Simulation summary

Within r2SCAN+SOC, a neutral palladium-on-indium antisite defect in orthorhombic PdAu₄In₂ (Cmmm, no. 65) (periodic cell with 28 atoms) is found to have a density of states within about 0.4 eV of the Fermi energy of 0.348 states/eV per atom. Within r2SCAN, oxygen-site sulfur (4-fold site) in post-perovskite CaIrO₃ (on 1 of 18 sublattice sites) is found to have a density of states within about 0.4 eV of the Fermi energy of 0.504 states/eV per atom.